{"formula": "vacant oxygen site to which H and F have been added near the boundary between an amorphous SiO2 film and the underlying amorphous InGaZnO4 (model #2)", "case": "0.5 Å into the amorphous InGaZnO4 from interface 1", "xc": "hybrid DFT (HSE06)", "remark": "one site in one model; includes a wider rearrangement of the stack; a lower structure may be missing; not checked against measurements", "passivation reaction energy (negative if exothermic) exchanging atoms with H2 molecules and F2 molecules (Fermi level at mid-gap of amorphous InGaZnO4) [eV]": -5.39, "passivation reaction energy (negative if exothermic) from HF (Fermi level at mid-gap of amorphous InGaZnO4) [eV]": -2.48}
{"formula": "O vacancy with extra H and F, near the a-Al2O3/a-InGaZnO4 interface", "case": "6.4 Å into the amorphous InGaZnO4 from interface 1", "xc": "hybrid DFT (HSE06)", "remark": "one site in one model; the defect moves or rebonds away from this site; a lower structure may be missing; not checked against measurements", "passivation reaction energy (negative if exothermic) exchanging atoms with H2 molecules and F2 molecules (Fermi level at mid-gap of amorphous InGaZnO4) [eV]": -3.71, "passivation reaction energy (negative if exothermic) from HF (Fermi level at mid-gap of amorphous InGaZnO4) [eV]": -0.80}
{"formula": "O vacancy with extra H and F, near the a-Al2O3/a-InGaZn4O7 interface", "case": "0.1 Å into the amorphous Al2O3 from interface 1", "xc": "HISS", "remark": "one site in one model; a nearby site is lower; a lower state of another sort isn't counted; a lower structure may be missing; not checked against measurements", "passivation reaction energy (negative if exothermic) exchanging atoms with H2 molecules and F2 molecules (Fermi level at mid-gap of amorphous InGaZn4O7) [eV]": -6.00, "passivation reaction energy (negative if exothermic) from HF (Fermi level at mid-gap of amorphous InGaZn4O7) [eV]": -2.96}
{"formula": "O vacancy with extra H and F, near the a-HfO2/a-In2O3 interface", "case": "0.6 Å into the amorphous In2O3 from interface 1", "xc": "DFT (r2SCAN)", "remark": "one site in one model; a lower structure may be missing; its depth differs with its charge; not checked against measurements", "passivation reaction energy (negative if exothermic) exchanging atoms with H2 molecules and F2 molecules (Fermi level at mid-gap of amorphous In2O3) [eV]": -5.02, "passivation reaction energy (negative if exothermic) from HF (Fermi level at mid-gap of amorphous In2O3) [eV]": -2.20}
{"formula": "O vacancy with extra H and F, near the a-HfO2/a-In3GaZn2O8 interface", "case": "0.1 Å into the amorphous HfO2 from interface 1", "xc": "HISS", "remark": "one site in one model; a lower structure may be missing; not checked against measurements", "passivation reaction energy (negative if exothermic) exchanging atoms with H2 molecules and F2 molecules (Fermi level at mid-gap of amorphous In3GaZn2O8) [eV]": -4.43, "passivation reaction energy (negative if exothermic) from HF (Fermi level at mid-gap of amorphous In3GaZn2O8) [eV]": -1.39}